[harmonic transition-state theory on rev-vdW-DF2] reaction Ru(CH2CHCHCH2)(PhEt)* → Ru(cyclo[C(CH2CH2)CHCHCHCHCH])(CH2CHCHCH2)* + H* on Ru(10-15) precovered with 5.9 CO per nm², 1.69 nm² cell, PhEt: ethylbenzene (remark: this method missed its lab check on clean surfaces' barriers; an adsorbed state may be short-lived; may be too fast, as any rise to the separated fragments isn't counted): log10 of the forward rate constant in s⁻¹ (200 °C) = 1.4, log10 of the forward rate constant in s⁻¹ (300 °C) = 3.2, log10 of the forward rate constant in s⁻¹ (400 °C) = 4.5